Simulation summary

Calculations on BaSrMg12Zn8 in P-6m2 with r2SCAN+SOC yield an alloy formation enthalpy from the P-6m2 parent compounds BaMg6Zn4 and SrMg6Zn4 of -0.228 meV per atom.